When the gas-phase reaction SiH3(NMe2) → SiH2 + HNMe2 is calculated with transition-state theory on ωB97M(2)//PBE0-D3(BJ) (remark: not checked against measurements), the log10 k_uni (s⁻¹) in the high-pressure limit at 200 °C is -17.7, the log10 k_uni (s⁻¹) in the high-pressure limit at 300 °C is -12.2 and the log10 k_uni (s⁻¹) in the high-pressure limit at 400 °C is -8.4. When AlF2I(ads) → AlF2(ads) + I(ads) on Al-terminated Al3Ti(110) is calculated with rev-vdW-DF2, the transition-state Al–I bond length for the bond being broken is 3.12 Å, the imaginary frequency of the transition state (magnitude, rigid slab) is 32 cm⁻¹, the Bader charge on the adsorbate in the transition state (net) is -1.22 e and the zero-point energy correction to the forward activation energy is -0.01 eV. We ran rev-vdW-DF2//r²SCAN+rVV10 on the reaction [C2H3O2]* + Ru(tmm)(CO)3 → [C2H3O2]Ru(tmm)(CO)2* + CO (Ru(tmm)(CO)3 = tricarbonyl(trimethylenemethane)ruthenium) at a full inhibitor layer of acetic acid (bound by AcOH → C2H3O2* + H*; 3.2 per nm²), less one molecule per cell, on bare (001) face of TiSi2 in the C54 structure (Strukturbericht notation) (1.57 nm² surface unit cell) (remark: not checked against measurements; the slab has a lower form) and found that its ΔE, separated reactants → adsorbed products is 0.54 eV and its ΔE_rxn (separated reactants → separated products) is 0.48 eV. When Al(Me-amd)(CH3)2 adsorbed on Cu(111) (Me-amd: N,N'-dimethylacetamidinate) is calculated with rev-vdW-DF2 (remark: this method missed its lab check), the adsorption energy E_ads (negative = bound) is -0.95 eV and the formation energy w.r.t. Al(s) + CH4(g) + NH3(g) + H2(g) is 3.64 eV. When scission of surface-bound Co(CH2CHCH2)(CO)2 into surface-bound Co(CH2CHCH2)(CO) and CO on Co(0001) is calculated with optB88-vdW//rev-vdW-DF2 (remark: this method puts whole depositions too far uphill), the Δ_rE for separately adsorbed species is 0.01 eV. When polar Pca2₁ ZrO2 with cation-site Sc and anion-site F fractions of 3.12% and 1.56% respectively (zero stress, one Zr31ScO63F SQS supercell, coherent switching, oxygen moving across the cation planes, Pbcm pathway) is calculated with r²SCAN+rVV10 (remark: not checked against measurements), the polarisation switching barrier is 126.3 meV per formula unit, the total energy change on polarization reversal with the dopant configuration frozen is 0.0 meV per formula unit and the spontaneous polarization P_s (half the switched charge along c) is 65.6 μC/cm². We ran HSE06 on r²SCAN geometries on a Ga atom (with a share of the trapped electrons; neighbours O at 1.86, 1.88 and 1.97 Å; nearest metal Zn at 2.32 Å; 2.62 Å from the defect) at an O vacancy holding one H (charge -1; as H on metal; the missing O was bonded to 1 Ga and 2 Zn; nearest metals Zn at 1.9 Å, Ga at 2.0 Å, Zn at 2.1 Å, Ga at 2.6 Å and Zn at 2.9 Å) in non-crystalline InGaZnO4 (remark: such values missed their lab check; a learned potential made the glass; metals trap two of the electrons, and in HSE06 such forms are almost never as stable as charge +1; includes a lasting rearrangement of the glass) and found that its ⁷¹Ga quadrupolar coupling constant C_Q is -26.0 MHz and its η (EFG) is 0.83. We ran r2SCAN on the Bi_Ge defect in germanium (at the measured lattice, charge +1, atom: Ge with 3 Ge at 2.44 Å and 1 Bi at 2.68 Å, 2.7 Å from the defect) and found that its net Bader charge on Ge in the ground state is -0.01 e and its change in Ge Bader charge relative to the perfect crystal is -0.01 e. When nonpolar layered hexagonal Al0.75Sc0.25N with its layers held flat and zinc substituting for 2.08% of the cations and oxygen for 2.08% of the anions (0 GPa, Al35Sc12ZnN47O quasirandom supercell, single configuration) is calculated with r²SCAN+rVV10 (remark: not checked against measurements), the lattice parameter a is 3.395 Å and the unit-cell dimension along the c axis is 4.257 Å. We ran PBE0-D3(BJ)/SMD//B3LYP-D4 on the aqueous cleavage of the Ge-S bond of Ge(OH)3-SGeH3 (a cluster model of sulfur-passivated germanium) by HCl (3 further explicit waters, etchant at 1 mol/L, its parts already together, an alternative to the lowest path found, direct path with no adduct) (remark: this method missed its lab check) and found that its Gibbs free energy barrier at 25 °C (largest rise from the reactants or any preceding minimum) is 75.7 kJ mol⁻¹. When CO* on Si-terminated tetragonal MoSi2(112) (1.24 nm² surface supercell) is calculated with RPBE//rev-vdW-DF2 (remark: not checked against measurements; the surface itself rearranges; lies above a mixture of thinner and denser layers in rev-vdW-DF2), the mean energy of adsorption per adsorbed species at 3.2 nm⁻² (more negative = stronger binding, zero = unbound) is -0.14 eV and the mean energy of adsorption per adsorbed species at 4.8 nm⁻² (more negative = stronger binding, zero = unbound) is -0.15 eV. When As on O's site in monoclinic HfO2 (P21/c) (on the 4e site with 3 Hf + 1 O neighbours at a mean 2.19 Å) is calculated with r²SCAN with HSE06 band edges (remark: a charge may not be stable; the host's gap may be too narrow; this method missed its lab check), the trap level E_t − E_v (3+/2+) is 2.48 eV, the trap depth E_c − E_t (3+/2+) is 3.20 eV, the trap level E_t − E_v (2+/+) is 2.67 eV and the trap depth E_c − E_t (2+/+) is 3.01 eV. When ZrO2 with the monoclinic P21/c structure and 3.12% cationic substitution by Ge (0 GPa, Zr31GeO64 quasirandom supercell, single configuration) is calculated with PBEsol (remark: not checked against measurements), the ⟨ε_∞⟩ is 5.29. We ran HSE06 on r²SCAN geometries on an additional silver atom in the amorphous SiO2 matrix (in the 0 charge state, mean over the most stable site of each cell) (remark: not checked against measurements; a learned potential made the glass) and found that its solution energy referenced to the isolated Ag atom is 0.08 eV. When the reaction O-H* + Mo(NtBu)2(NMe2)2 → O-Mo(NtBu)2(NMe2)* + HNMe2 (Mo(NtBu)2(NMe2)2 = bis(tert-butylimido)bis(dimethylamido)molybdenum) at a full inhibitor layer of aniline (bound by aniline + OH* → C6H6N* + H2O; 4.5 per nm²) on amorphous Al2O3 with 7.2 OH per nm² (1.11 nm² cell, gas at 10 Pa) is calculated with transition-state theory on r²SCAN+rVV10 (remark: not checked against measurements; a surface atom is drawn up, over an unknown barrier; crowded by its periodic images; from a constrained structure, not a true saddle; one patch of a glass that a learned potential made; the slab has a lower form; with estimated vibrations), the log10 of the first-order pre-exponential factor for reaction of the adsorbed species in s⁻¹ at 250 °C is 10.2 and the decadic logarithm of the rate coefficient in s⁻¹ for reaction out of the adsorbed state at 250 °C is -89.4. We ran DD-RSH-CAM on the Si_As defect in CuAu-ordered Ga0.5Al0.5As (ordered alloy) (remark: this method missed its lab check) and found that its highest stable defect charge state is 0.00 e and its q_min (lowest stable charge state) is -1 e. When the aqueous equilibrium [SnCl3(OH)3]²⁻ + Cl⁻ + H⁺ ⇌ [SnCl4(OH)2]²⁻ + H2O is calculated with DLPNO-CCSD(T)/CBS//B3LYP-D4 plus ωB97M-V/SMD solvation with no outer waters and a literature proton hydration energy (remark: not checked against measurements, and ωB97M-V/SMD's mean absolute error on binding constants is 8.1 log units), the log_10 K (25 °C) is 12.1. When the La_W defect in 2H-tungsten(IV) sulfide is calculated with r²SCAN+rVV10 with HSE06 band edges (remark: the carriers may be the host's own; not converged with the cell's size; this method missed its lab check on levels), the ZPL energy for electron capture by the 0 charge state is 1.17 eV, the d_FC (electron capture, initial charge state 0) is 0.03 eV and the PL band width W(300 K) for electron capture by the 0 state is 0.10 eV. When Mg-substituted perovskite CaTiO3 (1 Mg on Ca sites per 8 formula units) (stress-free, space group Pm, pseudocubic axes a ≤ b ≤ c) is calculated with LDA (remark: the same calculation in PBEsol on the r2SCAN+rVV10 structure missed its lab check), the ε_∞ along a is 6.34, the b-axis optical permittivity is 6.25 and the optical permittivity ε_∞ along c is 6.18. When HfO2:Y,Nb (6.25 and 6.25 cat%, respectively) in the monoclinic P21/c phase (film constrained in plane to the (001) net of the polar phase, biaxially strained by -2%, own lowest-energy orientation, alloy modeled by one Hf28Y2Nb2O64 SQS) is calculated with r²SCAN+rVV10, the average Born effective charge of Y is 3.98 e, the average Born effective charge of Hf is 5.17 e, the average Born effective charge of Nb is 6.19 e and the average Born effective charge of O is -2.58 e. When gaseous CoCl2(NMe3) (name: dichloro(trimethylamine)cobalt) is calculated with binary-encounter-Bethe (BEB) theory on Hartree-Fock orbitals with an ωB97M-V threshold (remark: not checked against measurements; Hartree-Fock's electronic state may differ from DFT's), the σ_ion (total, electron impact, 70 eV) is 18.6 Å², the σ_ion (total, electron impact, 100 eV) is 18.4 Å², the σ_ion (total, electron impact, 200 eV) is 15.0 Å², the σ_ion (total, electron impact, 500 eV) is 9.07 Å² and the σ_ion (total, electron impact, 1000 eV) is 5.59 Å². We ran r2SCAN on cleavage on the (0001) plane of MoP (P-6m2) (WC-type structure, cut between atomic planes 1.59 Å apart, with P outermost on one side and Mo on the other) and found that its number of broken bonds per unit area is 33.1 per nm² and its P-wave modulus perpendicular to the plane is 511 GPa. We ran PBE0-D3(BJ)//ωB97X-D3(BJ) on the gas-phase dissociative ionization e⁻ + InMe2(vinyl) → InMe2 + C2H3⁺ + 2 e⁻ (remark: not checked against measurements) and found that its thermochemical onset at 0 K is 11.64 eV. We ran r2SCAN on the Mg_Si defect in elemental silicon (μ_tot(q = +1) = 3 μB, μ_tot(q = 0) = 2 μB) (remark: the spin is unsure; one charge would lose its carrier to a band; such values missed their lab check) and found that its Franck–Condon relaxation energy in charge state +1 after a vertical transition from charge state 0 is 0.04 eV, its Huang–Rhys factor S for relaxation in charge state +1 from the geometry of charge state 0 is 1.3, its effective phonon energy at charge +1, +1/0 configuration coordinate is 32 meV, its Franck–Condon relaxation energy in charge state 0 after a vertical transition from charge state +1 is 0.04 eV, its Huang–Rhys factor S for relaxation in charge state 0 from the geometry of charge state +1 is 1.4 and its effective phonon energy at charge 0, +1/0 configuration coordinate is 32 meV.